DFT results

formula & system & theory & remark & result \\
\hline
diamond cubic silicon & pair made of hydrogen at an interstitial site and substitutional antimony, charge 0, C3v symmetry, local vibrational mode: the 2nd highest of 2, a bend or wag of H across its bond to Si, 2-fold degenerate & DFT (r2SCAN) & - & harmonic wavenumber 805 cm-1; harmonic mode frequency ω (64-site supercell, Brillouin zone sampled at one point) 814 cm-1; wavenumber ν̃ in the harmonic approximation for ²H on the defect's H site 577 cm-1 \\
amorphous SiO2 with 4.1 OH per nm² & gain peak (mostly the O-H stretch of weakly hydrogen-bonded OH bonded to Si) in the infrared difference spectrum (after less before, reacting groups only, field normal to the surface, 20 cm-1 line width) of the step O-H* + Si(nPr)Cl3 → O-Si(nPr)Cl2* + HCl, 1.5 nm² cell & r2SCAN+rVV10 & such values missed their lab check in r2SCAN+rVV10; one small patch, and a learned potential made the glass; the product may have lower forms & harmonic wavenumber 3671 cm-1 \\